Mg5ZnO6 [P31m] was studied in rigid-ion Morse (force field), where its average volume per atom equals 12.0 Å^3/atom.

Within GGA-PBE, orthorhombic Nb₂TaN₃ [Immm] is found to have an average volume per atom of 10.8 Å^3/atom.